At the DFT-r2SCAN level, BAsO<sub>3</sub> (P2<sub>1</sub>2<sub>1</sub>2<sub>1</sub>) shows a bulk modulus K of 16 GPa.
At the DFT-r2SCAN level, lanthanum selenite (P-1) shows a bulk modulus K of 50 GPa.